DFT results

transition-state theory on r²SCAN+rVV10 (no better than guessing on published processes) gives the initial uptake of MoCl5 after the inhibitor benzenethiol (100 Pa; a full layer wherever it stays) on clean molybdenum (110) versus OH-terminated amorphous SiO2 (4.1 OH/nm²) (gas-phase precursor at a pressure of 10 Pa) (remark: this method missed its lab check on sticking probabilities; first steps on ideal surfaces, not a film's selectivity; one patch of a glass that a learned potential made; the slab has a lower form; this approach missed its lab check on selectivity; uptake on Mo(110) may be too high; uptake on SiO2 may be too low) a log10 of the uptake rate ratio of Mo(110) to SiO2 at 250 °C of 1.0, a log10 of the uptake rate ratio of Mo(110) to SiO2 at 400 °C of 1.8 and a log10 of the uptake rate ratio of Mo(110) to SiO2 at 550 °C of 2.2.